Mg_5 cluster on hydroxylated α-Al₂O₃(0001) with 15.3 bridging OH groups per nm², lowest heaped or upright form
functional: r2SCAN+rVV10
closest Mg···Mg contact within the cluster: 2.84 Å
shortest adsorbate–O(surface) distance: 2.10 Å
sum of the Bader charges of the cluster atoms: 0.37 e
net spin magnetization of the cluster by Hirshfeld partitioning: 0.1 Bohr magnetons
binding energy of the cluster to the surface, relative to the free cluster in the same frozen geometry (positive if bound): 2.65 eV

cluster of 5 Mg atoms on adsorbate-free Ge(100) in the p(2×2) buckled-dimer reconstruction, lowest flat-lying form
functional: r2SCAN+rVV10
remark: an atom lies within the surface; the flat form isn't level
closest Mg···Mg contact within the cluster: 3.02 Å
shortest adsorbate–Ge(surface) distance: 2.60 Å
net spin magnetization of the cluster by Hirshfeld partitioning: 0.0 Bohr magnetons
binding energy of the cluster to the surface, relative to the free cluster in the same frozen geometry (positive if bound): 8.73 eV